Calculated properties

formula & space group & functional & formation energy [eV/atom] \\
\hline
TiYO & P4/nmm & PBEsol & -1.97 \\